Q: What does vdW-DF2 give for Hf2VS6 (space group R-3, #148) (at 3 gigapascals)?
A: The spin polarization P close to the Fermi level is 93.15 % and the maximum site-projected spin moment is 1.213 μB.